compound; case; theory; remark; in-plane stress σ along the 5.54 Å cell vector (bulk reference at the same strain, + tensile, − compressive) [GPa]; in-plane stress σ orthogonal to the 5.54 Å cell vector (bulk reference at the same strain, + tensile, − compressive) [GPa]; magnitude of σxy in the identically strained bulk (x along the 5.54 Å cell edge, y in-plane) [GPa]; diagonal component of the surface stress tensor along the 5.54 Å cell edge (tension positive) [N/m]; in-plane surface stress normal to the 5.54 Å lattice vector (positive = tensile) [N/m]; abs. shear surface stress (along the 5.54 Å cell axis) [N/m]
free-standing fluorite (Fm-3m) CeO₂(100) slab with 6 cation layers; +2% in-plane biaxial strain, unpassivated; r2SCAN+rVV10; not checked against measurements; 7.78; 7.78; 0.00; 0.46; 0.46; 4.10